{"formula": "monoclinic ordered Cs1.5Rb0.5AuSb", "sg": "Pm, monoclinic", "xc": "EV93", "hole mass (harmonic mean over directions) [m_e]": 1.427}
{"formula": "orthorhombic AlGaS3", "sg": "Cmc21, orthorhombic", "xc": "r²SCAN+D3(BJ)", "hole mass (harmonic mean over directions) [m_e]": 1.061}
{"formula": "tetragonal Li3PO4", "sg": "I-42m, tetragonal", "xc": "GAM", "remark": "doubtful", "hole mass (harmonic mean over directions) [m_e]": 4.024}
{"formula": "triclinic W2Y2S9", "sg": "P-1, triclinic", "xc": "r²SCAN", "remark": "doubtful", "hole mass (harmonic mean over directions) [m_e]": 1.333}
{"formula": "tetragonal ordered ZnS0.4Se0.2Te0.4", "sg": "I-4m2, tetragonal", "xc": "HLE17", "remark": "doubtful", "hole mass (harmonic mean over directions) [m_e]": 0.431}
{"formula": "tetragonal SrBa2SiO5", "sg": "I4/mcm, tetragonal", "xc": "optB88-vdW", "remark": "doubtful", "hole mass (harmonic mean over directions) [m_e]": 1.191}
{"formula": "tetragonal ordered AlP0.6Sb0.4", "sg": "I-4m2, tetragonal", "xc": "vdW-DF-C09", "hole mass (harmonic mean over directions) [m_e]": 0.258}
{"formula": "Zn4SeTe3", "sg": "P3m1", "xc": "mTASK", "hole mass (harmonic mean over directions) [m_e]": 0.326}
{"formula": "triclinic Zn2SnSiBiAs3", "sg": "P1, triclinic", "xc": "r²SCAN", "hole mass (harmonic mean over directions) [m_e]": 0.172}
{"formula": "tetragonal Mg3SeTe2", "sg": "I-4m2, tetragonal", "xc": "GGA-PBEsol", "remark": "doubtful", "hole mass (harmonic mean over directions) [m_e]": 0.442}
{"formula": "tetragonal ZnAg2SiTe4", "sg": "I-42m, tetragonal", "xc": "r²SCAN", "hole mass (harmonic mean over directions) [m_e]": 0.187, "highest zone-centre vibration of the computed cell [cm⁻¹]": 343.5}
{"formula": "SrAg2GeS3Se", "sg": "P1", "xc": "GGA-PBEsol", "remark": "doubtful: the gap is so narrow that the bands may be inverted", "hole mass (harmonic mean over directions) [m_e]": 0.366}
{"formula": "cubic ordered Cd0.25Zn0.75O", "sg": "P-43m, cubic", "xc": "r²SCAN", "hole mass (harmonic mean over directions) [m_e]": 0.401}
{"formula": "tetragonal GaAsSe4", "sg": "P-42c, tetragonal", "xc": "r²SCAN", "remark": "doubtful", "hole mass (harmonic mean over directions) [m_e]": 0.889}
{"formula": "rhombohedral ordered Sc0.4Ga0.2Al0.4N", "sg": "R3m, rhombohedral", "xc": "GGA-PBEsol", "hole mass (harmonic mean over directions) [m_e]": 0.627, "shear modulus (Hill average) [GPa]": 153.3, "Young's modulus (Hill average) [GPa]": 376.7, "elastic constant C11 [GPa]": 468.1, "elastic constant C12 [GPa]": 131.0}
{"formula": "tetragonal In4YP5", "sg": "I-4m2, tetragonal", "xc": "r²SCAN", "hole mass (harmonic mean over directions) [m_e]": 0.402}
{"formula": "cubic MgCaSi", "sg": "F-43m, cubic", "xc": "TASK", "hole mass (harmonic mean over directions) [m_e]": 1.022}
{"formula": "triclinic Ga2ZnSeSTe2", "sg": "P1, triclinic", "xc": "GGA-PBEsol", "hole mass (harmonic mean over directions) [m_e]": 0.255, "shear modulus (Hill average) [GPa]": 23.51, "Young's modulus (Hill average) [GPa]": 58.69, "highest zone-centre vibration of the computed cell [cm⁻¹]": 314.9, "energy of mixing from ZnGa2S2Te2 and ZnGa2Se2Te2 in the P1 structure [meV/atom]": 0.948, "Poisson's ratio (Hill average)": 0.248}
{"formula": "monoclinic Ba2H2Br3Cl", "sg": "Pm, monoclinic", "xc": "r²SCAN", "remark": "doubtful", "hole mass (harmonic mean over directions) [m_e]": 1.147}
{"formula": "monoclinic ordered In0.5Al0.25Ga0.25Sb0.25As0.75", "sg": "Cm, monoclinic", "xc": "HSEsol+SOC", "hole mass (harmonic mean over directions) [m_e]": 0.094, "energy of mixing from In2Al2SbAs3 and In2Ga2SbAs3 in the Cm structure [meV/atom]": 9.937}
{"formula": "monoclinic ordered Sn0.5Si0.5O2", "sg": "P2/c, monoclinic", "xc": "BEEF-vdW", "remark": "doubtful", "hole mass (harmonic mean over directions) [m_e]": 2.192}
{"formula": "monoclinic In2SiGeO7", "sg": "P21, monoclinic", "xc": "r²SCAN+D3(BJ)", "remark": "doubtful", "hole mass (harmonic mean over directions) [m_e]": 2.561}
{"formula": "trigonal ordered Mg0.25Hg0.25Zn0.5Te", "sg": "P3m1, trigonal", "xc": "TASK", "hole mass (harmonic mean over directions) [m_e]": 0.314}
{"formula": "monoclinic In3AsS2Se4", "sg": "Cm, monoclinic", "xc": "r²SCAN+D3(BJ)", "remark": "doubtful", "hole mass (harmonic mean over directions) [m_e]": 0.597}
{"formula": "cubic LuNaCs2I6", "sg": "Fm-3m, cubic", "xc": "WC", "remark": "doubtful", "hole mass (harmonic mean over directions) [m_e]": 1.051}
{"formula": "Na2LiRhH6", "sg": "P-3m1", "xc": "r²SCAN", "remark": "doubtful", "hole mass (harmonic mean over directions) [m_e]": 1.684}
{"formula": "tetragonal ordered Rb0.5Na0.5LiTe", "sg": "P4mm, tetragonal", "xc": "TASK", "remark": "doubtful", "hole mass (harmonic mean over directions) [m_e]": 0.909}
{"formula": "Mg2SnSiO6", "sg": "R3", "xc": "GGA-PBEsol", "hole mass (harmonic mean over directions) [m_e]": 2.077, "shear modulus (Hill average) [GPa]": 96.81, "Young's modulus (Hill average) [GPa]": 243.6, "highest zone-centre vibration of the computed cell [cm⁻¹]": 692.2, "energy of mixing from MgSiO3 and MgSnO3 in the R-3 structure [meV/atom]": 32.40, "Poisson's ratio (Hill average)": 0.258}
{"formula": "tetragonal SnCd3Te4", "sg": "I-42m, tetragonal", "xc": "r²SCAN", "hole mass (harmonic mean over directions) [m_e]": 0.631}
{"formula": "orthorhombic Zr2PbBaO6", "sg": "Imm2, orthorhombic", "xc": "GGA-PBEsol", "hole mass (harmonic mean over directions) [m_e]": 1.175, "highest zone-centre vibration of the computed cell [cm⁻¹]": 787.8}
{"formula": "Ba4Te3O", "sg": "Pm-3m", "xc": "GGA-PBEsol", "hole mass (harmonic mean over directions) [m_e]": 1.146, "shear modulus (Hill average) [GPa]": 19.98, "Young's modulus (Hill average) [GPa]": 50.32, "elastic constant C11 [GPa]": 83.28, "elastic constant C12 [GPa]": 10.69}
{"formula": "rhombohedral ordered ZnGa0.5Al1.5O4", "sg": "R-3m, rhombohedral", "xc": "r²SCAN", "remark": "doubtful", "hole mass (harmonic mean over directions) [m_e]": 0.914}